Calculated properties

CoVS$_{2}$Br$_{2}$, ultrathin sheet | DFT (PBE) | maximum atom-resolved spin moment 1.607 μ_B